Within PET-MAD-S 1.6 (machine-learned potential), Ti6NbAl5 in P2/m (at 12 GPa) is found to have an average volume per atom of 14.9 Å3/atom.
SnTe2 in Pa-3 (ε_biax = +3% in the (111) plane) was studied in BLYP (remark: doubtful), where its near-Fermi-level density of states (DOS, window half-width ≈ 0.4 eV) equals 0.486 states/eV per atom.
Within LDA, cinnabar (HgS) in P3_221 is found to have an enthalpy of formation of -0.30 eV atom⁻¹. As measured, it has a formation enthalpy of -58.2 kJ/mol, or -0.302 eV/atom (α (cinnabar), 298 K).
Hf2CoSi2 in C2/m was studied in PBEsol, where its enthalpy of formation equals -0.93 eV atom⁻¹.
Ga5Al2As5Sb2 in R3m (uniaxially strained by +4.5% along [0001], zero transverse strain) was studied in SG4, where its theoretical band-gap energy equals 0.00 eV.
NbPt2Se4STe in Cm was studied in PBEsol, where its average volume per atom equals 21.2 Å3/atom.
Fe6PtPd in Fm-3m (uniaxially strained by +1.5% along [001], zero transverse strain) was studied in EAM (force field), where its total energy per atom referenced to zero strain equals 1.447 meV atom⁻¹ and its stress along the uniaxial loading direction (positive for tension) equals 2.523 GPa.
AgGaP2Se6 in P-31c (+1% biaxial strain in (0001), no Poisson relaxation) was studied in r²SCAN+D3(BJ), where its electron effective mass m* equals 0.22 m_0.
Within r²SCAN, La2Ru3CoGa4 in P-4m2 is found to have a single-crystal elastic constant C33 of 142.9 GPa, a single-crystal elastic constant C44 of 16.39 GPa, a polycrystalline Poisson's ratio ν (Hill average) of 0.377, an aggregate compressional wave velocity VP of 4.255 km s⁻¹, a transverse acoustic velocity vT in polycrystalline form of 1.890 km s⁻¹ and a Debye temperature ΘD from the average sound velocity of 240.4 K.
AlSCl in R3m (uniaxial strain ∥ [11-20]: +0.8%) was studied in rev-vdW-DF2, where its median optical excitation energy equals 7.569 eV, its total energy per atom referenced to zero strain equals 0.326 meV atom⁻¹ and its stress along the uniaxial loading direction (positive for tension) equals 0.620 GPa.
Within PET-MAD-S 1.6 (machine-learned potential), BaCaHgAs2 in Cmc21 is found to have an average volume per atom of 28.4 Å3/atom.
NaLi2Ba3SbBi2 in Ima2 was studied in PBEsol, where its average volume per atom equals 33.1 Å3/atom.
CaNb2Se6 in C2/m was studied in PBEsol, where its enthalpy of formation equals -0.80 eV atom⁻¹.
C22H10Cl4N2 in P-1 (P = 1.5 GPa) was studied in LDA (remark: doubtful), where its hole effective mass (harmonic mean over directions) equals 2.224 m_0.
Within r²SCAN, V2TaNbO8 in Cmm2 (spins alternating (110) planes) is found to have a maximum site-projected spin moment of 1.737 Bohr magnetons and a total energy referenced to the ferromagnetically initialised calculation of 58.99 meV per V atom.
Within r²SCAN, Ti4Ag3Au5 in I4mm is found to have a length of lattice vector a of 4.317 Å, a cell parameter along the c axis of 22.24 Å, a theoretical density of 12.02 g/cc and a mean distance to the closest neighbouring atom of 2.799 Å.
Within HSE06, MgGa2S2Se2 in P1 is found to have a theoretical density of 3.794 g/cc, a mean distance to the closest neighbouring atom of 2.351 Å, a length of lattice vector a of 5.645 Å, a lattice constant b of 5.677 Å, a cell parameter along the c axis of 6.556 Å and an average nearest-neighbor distance at the 4-coordinate Mg site of 2.525 Å.
KNa4Br5 in Immm was studied in LAK, where its hole effective mass (harmonic mean over directions) equals 1.405 m_0.
orthorhombic CsPbBr3 in Pnma (uniaxial strain ∥ [010]: -2.4%) was studied in r²SCAN, where its threshold energy for strong absorption (10 per micrometer) equals 4.208 eV, its reflectance at 589 nm equals 12.53 %, its refractive index at 589 nm equals 2.096, its imaginary refractive index (589 nm) equals 0.000, its refractive index at 193 nm equals 1.260 and its imaginary refractive index (193 nm) equals 1.483.
Within SG4, BaIn2 in P6/mmm is found to have an average volume per atom of 31.9 Å3/atom.
Within r²SCAN, SnTiCl6 in Fm-3m is found to have a threshold energy for strong absorption (10 per micrometer) of 2.550 eV, a reflectance at 589 nm of 20.49 %, a refractive index at 589 nm of 2.652, an imaginary refractive index (589 nm) of 0.068, a refractive index at 193 nm of 1.108 and an imaginary refractive index (193 nm) of 0.827.
CaPb3Ge2O8 in C2 (uniaxially strained by +1% along [010], zero transverse strain) was studied in PBEsol, where its electron effective mass m* equals 1.27 m_0.
Within LAK, AlPO4 in P6222 is found to have a theoretical band-gap energy of 5.90 eV. In the lab, AlPO4 (phase not stated) shows an optical gap of 8.1 eV.
C8H10ClNO in P-1 was studied in LDA, where its electron effective mass m* equals 3.31 m_0.